compound; space group; system; functional; remark; result
SnHfO3; -; sheet; PBEsol+SOC; -; electron affinity 2.11 eV
tungsten sulfide (WS2); P63/mmc, No. 194; 2D sheet, 2 layers; rev-vdW-DF2; -; cleavage energy 0.43 J/m^2
hafnium tin sulfide (HfSn2S6); C2/m, No. 12; 2D sheet, 1 layer; PET-OMAD-S+D3(BJ) (machine-learned potential); -; formation energy per atom -0.81 eV atom⁻¹
In3PAsSb; Imm2; (100) surface, 4.4 Å film; LAK; doubtful: it includes the strain energy of another functional's geometry; γ_surf 0.43 J/m^2
titanium vanadium silicide (TiVSi4); Amm2, No. 38; -; GGA-PBE; doubtful: it includes the strain energy of another functional's geometry; formation energy per atom -0.39 eV atom⁻¹
ferroelectric LiNbO3(11-20) surface; -; 10.3 Å film; GGA-PBE; -; ionisation energy 7.04 eV
Na2HF; P4/mmm, No. 123; -; GGA-PBEsol; -; V/N 12.9 A^3/atom
Al2NP(11-20) surface; P3m1, No. 156; 5.2 Å film; HSE; -; ionisation energy 5.89 eV
nickel thallium selenide (Ni2TlSe2); I4/mmm, No. 139; (101) slab, 11.0 Å film; r²SCAN; -; density of states N(E) averaged over approximately EF ± 0.2 eV 0.810 states/eV per atom
manganese iron indium oxide (MnFeIn4O8); F-43m, No. 216; -; DFT-LDA; "not the ground state; doubtful: it includes the strain energy of another functional's geometry"; alloy formation enthalpy from the Fd-3m parent compounds FeIn2O4 and MnIn2O4 2.715 meV/atom
Rb2BrI(110) surface; P4/mmm, No. 123; 10.6 Å film; GGA-PBEsol; -; electron affinity 1.68 eV
TaOs2Al; Fm-3m; Ga substituting for Al, 1 in 8; revTPSS; doubtful: it includes the strain energy of another functional's geometry; ΔE_sub 0.76 eV
Pb4SnSe5; I4/mmm; (110) surface, 6.1 Å film; GGA-PBEsol; -; "avg. NN distance rNN 2.797 Å; separation of the film's two opposite outermost atomic planes 2.914 Å; minimum nearest-neighbour distance 2.717 Å"
Zn3SeTe2(11-20) surface; P3m1, No. 156; 8.5 Å film; PET-OMAD-S (machine-learned potential); -; γ_surf 0.30 J/m^2
CuHf2Sb3; P-4m2; -; GGA-PBE; -; density of states N(E) averaged over approximately EF ± 0.4 eV 0.531 states/eV per atom
intermetallic TiCo2Al(110) surface; P4/mmm, No. 123; 8.3 Å film; PET-OMat-S (machine-learned potential); -; γ_surf 1.88 J/m^2